A neutral S-on-Te antisite (site 4 of 4) in Hf4SSe3Te4 (Pm) (24-atom cell, from the pure elements) was studied in DFT (LDA) (remark: doubtful: it includes the strain energy of another functional's geometry), where its formation energy E$_{f}$ equals -1.17 eV.